{"formula": "Li2SnTe3", "sg": "Cc", "xc": "GGA-PBEsol", "mean electron mass [m_e]": 0.47}
{"formula": "Hf3PtS4Te4", "sg": "R3m", "xc": "MACE-MPA-0 (machine-learned potential)", "lowest optical phonon at the zone centre (negative if imaginary) [cm⁻¹]": 39.37}